r2SCAN+U predicts that the titanium vanadium oxide TiV$_{2}$O$_{6}$ [#12] has a formation energy of -2.7 eV atom⁻¹.